DFT results

Zr5Ge3Te (P2_1/c, monoclinic) by r2SCAN -> magnetic moment 0.0 Bohr magnetons per atom
CdSe2 (Pnnm, orthorhombic) by r2SCANh -> magnetic moment 0.0 Bohr magnetons per atom
KLu2Te4 (R-3m, rhombohedral) by r2SCAN -> magnetic moment 0.0 Bohr magnetons per atom
SrBi2Se4 (R-3m, rhombohedral) by r2SCAN+rVV10 -> magnetic moment 0.0 Bohr magnetons per atom
BaAs2 (P2_1/c, monoclinic) by r2SCAN+rVV10 -> magnetic moment 0.0 Bohr magnetons per atom
Zr5Al2C3 (R-3m, rhombohedral) by r2SCAN -> magnetic moment 0.0 Bohr magnetons per atom
Al3MoO6 (R32, rhombohedral) by r2SCAN+U -> magnetic moment 0.0 Bohr magnetons per atom
Ba2BiInSe5 (Cmc21) by r2SCAN+rVV10 -> magnetic moment 0.0 Bohr magnetons per atom
Ba3Ir7O18 (R-3m, rhombohedral) by r2SCAN (remark: the magnetic order is undecided) -> magnetic moment 0.1 Bohr magnetons per atom
In4Ga2O9 (C2/c, monoclinic) by HSE06 -> magnetic moment 0.0 Bohr magnetons per atom
CdSiN2 (I-42d, tetragonal) by r2SCAN -> magnetic moment 0.0 Bohr magnetons per atom
TaMo5N9 (Cm, monoclinic) by r2SCAN -> magnetic moment 0.0 Bohr magnetons per atom
La47RuAl16 (I4/mmm, tetragonal) by PBEsol -> magnetic moment 0.0 Bohr magnetons per atom
K2Ba4Ni5TeO18 (P-3m1) by r2SCAN+U -> magnetic moment 0.0 Bohr magnetons per atom
Mo7TcGe8Si8 (I4mm, tetragonal) by r2SCAN -> magnetic moment 0.0 Bohr magnetons per atom
body-centered tetragonal Ga by r2SCAN -> magnetic moment 0.0 Bohr magnetons per atom